At the SCAN level, Hf₂SnSiO₈ (I4̄m2) shows an electron effective mass of 0.55 m_e.

According to r²SCAN, GeSi₂O₆ (C222) has an electron effective mass of 0.53 m_e.